Computed values

A nanosheet of lithium platinum bromide Li2PtBr6 (space group P-31m, trigonal) (2 layers) was studied in HSE12s, where its electron affinity equals 4.9 eV.
Within r2SCAN+D4, the (1 0 1) facet of beryllium copper iodide BeCu2I4 (space group I-42m, tetragonal) (21.0 Å film) is found to have an electron affinity of 2.4 eV.
The (100) surface of LaCuO3 (space group Pbcm) (8.0 Å film) was studied in r2SCAN, where its electron affinity equals 4.2 eV.
Within HSE06, the (110) surface of Sn3Se4 (space group C2/m) (11.5 Å film) is found to have an electron affinity of 4.9 eV.
Within vdW-DF-cx, a nanosheet of indium rhodium bromide InRhBr6 (space group C2, monoclinic) (1 layer) is found to have an electron affinity of 4.7 eV.
The (1 0 0) facet of calcium magnesium germanide CaMgGe (space group Pnma, orthorhombic) (11.1 Å film) was studied in MS-PBEl, where its electron affinity equals 1.8 eV.
Within PBEsol, the (0 1 0) facet of beryllium cadmium selenide BeCdSe2 (space group Pmc2_1, orthorhombic) (13.9 Å film) is found to have an electron affinity of 3.7 eV.
The (0 0 1) facet of pyrite-type iron ditelluride (space group Pa-3, cubic) (15.4 Å film) was studied in HSE06 (remark: doubtful: this k-mesh is coarse for a metal), where its electron affinity equals 4.4 eV.
Within r2SCAN+rVV10, the (11-20) facet of strontium tin sulfide SrSnS3 (space group R-3, rhombohedral) (10.2 Å film) is found to have an electron affinity of 4.6 eV.
Within HSEsol, the (1 0 0) facet of gallium aluminum antimonide Ga2AlSb3 (space group Cmc2_1, orthorhombic) (13.0 Å film) is found to have an electron affinity of 3.7 eV.
The (0 1 0) facet of SiGeO4 (space group Cmmm, orthorhombic) (6.1 Å film) was studied in PBEsol+D3(BJ), where its electron affinity equals 5.6 eV.
Within PBEsol, the (11-20) facet of gold gallium sulfide AuGaS2 (space group R-3m, rhombohedral) (5.4 Å film) (remark: doubtful: the cell's symmetry or starting geometry may have kept it from a lower structure) is found to have an electron affinity of 4.6 eV.